[HSEsol] tetragonal Bi2 Ca1 P2 Pt7 (space group I4/mmm), Ni_Pt center (12-fold site), 1 in 14: D(E) averaged from about 0.4 eV below to about 0.4 eV above EF = 0.292 states/eV per atom